Computed values

gas-phase reaction TaCl4(NEt2) → TaHCl4 + EtN=CHMe by PBE0-D3(BJ) (remark: not checked against measurements) -> enthalpy change of the reaction at 298 K 200.0 kJ mol⁻¹, entropy of reaction, ΔS_rxn (T = 298 K, P = 1 bar) 191 J/(mol K)
single Ni atom on Te-deficient freestanding monolayer 1H-MoTe2, one Te atom removed from the top surface, adatom arriving from the upper side, at its relaxed position by r2SCAN+rVV10 -> Bader charge on the Ni atom -0.17 e, Hirshfeld magnetic moment of Ni 0.00 μ_B, total magnetic moment 0 μ_B, minimum Ni–Mo distance 2.48 Å
wurtzite BeO in P6_3mc, complex of an O vacancy defect and an O vacancy defect, global-minimum configuration found for each charge state by HSE06 hybrid DFT (remark: not checked against measurements) -> ε(+2/+1) − Ev 3.95 eV, shift per unit pressure of the (+2/+1) defect level measured from the valence band edge, ET − EV -23 meV/GPa, pressure coefficient of EC − ε(+2/+1) 73 meV/GPa
hydroxylated m-ZrO2(-111) surface (4.5 bridging OH/nm²), reaction O-H* + MoCl5 → O-MoCl4* + HCl, A = 1.33 nm², P = 10 Pa by transition-state theory on optB88-vdW//r2SCAN+rVV10 (remark: r2SCAN+rVV10 missed its lab check on sticking probabilities; a lower path may exist; includes a rearrangement of the surface; with estimated vibrations) -> log10 of the site-normalised net rate (s⁻¹) at 150 °C, parallel reactions not considered -0.2, log10 of the site-normalised net rate (s⁻¹) at 250 °C, parallel reactions not considered 2.3, log10 of the site-normalised net rate (s⁻¹) at 350 °C, parallel reactions not considered 3.8, log10 of the site-normalised net rate (s⁻¹) at 450 °C, parallel reactions not considered 4.0